Simulation summary

crystal; symmetry; case; method; calculated E_gap [eV]
indium niobium oxide (InNbO4); Cmmm; (001) in-plane biaxial strain of +2%, no out-of-plane cell relaxation; HSE06@PBE; 3.89